Simulation summary

DFT-r2SCAN predicts that Sᵢ in hexagonal WC (space group P-6m2) (a further low-energy defect structure, host C dislodged to an off-lattice position by S taking its site, 6 W and 9 C around the S atom, which lies 0.05 Å from the closest ideal C site) has a closest S-W contact of 2.32 Å and a closest S-C contact of 2.87 Å.

DFT-r2SCAN predicts that S at the Σ5 (310)[001] symmetric tilt grain boundary in bcc W (interstitial, 6.3 solute atoms per nm²) (remark: the solute changed the boundary's structure) has a min. S-W interatomic distance, d_min of 2.35 Å, a Bader charge q_B of the S impurity of -1.23 e and a solute-induced expansion normal to the boundary (relative to the clean boundary) of 0.47 Å.